Simulation summary

AlBN2 [Pmn21, #31], (001) biaxial strain, ε = -0.5% | r²SCAN | lattice constant a: 2.816 Å | b-axis lattice constant: 4.992 Å | lattice constant c: 4.532 Å | ρ: 3.431 g/cm³ | average nearest-neighbor distance ⟨dNN⟩: 1.633 Å | minimum first-shell coordination distance d_min of N: 1.541 Å
ordered Ti2Mo0.5W0.5Al3 [C2/m, #12], +0.8% [010] uniaxial strain | r²SCAN | frequency of the lowest Γ-point optical mode (negative values denote imaginary frequencies): 121.5 1/cm
NbCuAg [P63/mmc, #194] | MACE-MPA-0 (machine-learned potential) (remark: without LO-TO splitting) | top zone-centre optical mode: 212 1/cm
LiBaScSb2 [I-4m2, #119] | WC | calculated minimum direct band gap: 0.604 eV
Fe2Co [I4/mmm, #139], under 8 GPa | MEAM (force field) | atomic volume: 11.2 Å³/atom
KSePS [Cc] | HSE06 | calculated VBM–CBM gap: 2.48 eV
ordered W0.75Mo0.25S0.75Se1.25 [P3m1, #156], (0001) biaxial strain, ε = +1% | rVV10 | frequency of the lowest Γ-point optical mode (negative values denote imaginary frequencies): 15.25 1/cm
TiNb2CN2 [Amm2, #38] | HSE06 | electronic density of states near the Fermi level (within about 0.2 eV): 0.550 states/eV per atom